[r2SCAN+D3(BJ)] W2MoC2Si (Cm): density of states within about 0.2 eV of the Fermi level = 0.230 states/eV per atom
[N12] HfCuGaAl (Pmmm): density of states within about 0.2 eV of the Fermi level = 0.323 states/eV per atom, mean Fermi velocity = 6.514 10⁵ m/s, shear modulus (Hill average) = 82.55 GPa, Young's modulus (Hill average) = 197.4 GPa, Drude plasma energy (mean over directions) = 5.179 eV, resistivity times mean free path, ρλ (mean over directions) = 13.83 10⁻¹⁶ Ω m²
[PET-OMat-S (machine-learned potential)] SrHfIrAl (F-43m): bulk modulus = 108 GPa
[DFT-PBEsol] Mg2Sn2P3As (C2), +2.25% biaxial strain in the (001) plane: lowest optical phonon at the zone centre (negative if imaginary) = 74.60 cm⁻¹
[DFT-PBEsol] InBiTa2O8 (P-1), (001)-plane biaxial strain: -0.8%: energy relative to the unstrained cell = 1.235 meV/atom, mean in-plane stress, positive in tension = -1.954 GPa
[LDA (VWN)] CaRuAs (P-6m2): density of states within about 0.2 eV of the Fermi level = 0.899 states/eV per atom
[PBEsol+SOC] vacancy-ordered double perovskite Rb2TeBr6, at the lattice parameters of Cs2TeBr6: computed smallest direct gap = 2.109 eV
[PET-MAD-S 1.6 (machine-learned potential)] Fr2CsI3Cl6 (C2/m): volume = 35 Å³/atom
[rSCAN] CrAu3 (Pm-3m): density of states within about 0.2 eV of the Fermi level = 0.325 states/eV per atom, mean Fermi velocity = 6.805 10⁵ m/s, spin polarisation near the Fermi level = -17.46 %, largest spin moment on one atom = 4.009 μB
[PET-OMat-S (machine-learned potential)] HfZr5Rh4Cu2 (I4mm), (110)-plane biaxial strain: +3%: energy relative to the unstrained cell = -0.877 meV/atom, mean in-plane stress, positive in tension = 0.083 GPa
[DFT-HSE06] In2AlGaSe6 (P1) (remark: doubtful: it includes the strain energy of another functional's geometry): energy of mixing from InGaSe3 and InAlSe3 in the Cc structure = 0.313 meV/atom
[DFT-r2SCAN] Sc2NbZn (P4/mmm), (100)-plane biaxial strain: -1.2% (remark: without LO-TO splitting): highest zone-center phonon = 232 cm-1
[DFT-PBEsol] ScAgSi (P-6m2): bulk modulus = 112 GPa
[DFT-r2SCAN] Hg3CdSe2Te2 (R3m): formation energy = -0.3 eV/atom
[SevenNet-l3i5 (machine-learned potential)] TiNbAu (P4/nmm): bulk modulus = 134 GPa
[DFT-PBEsol] Ta2NbCN2 (Imm2): volume = 11 Å³/atom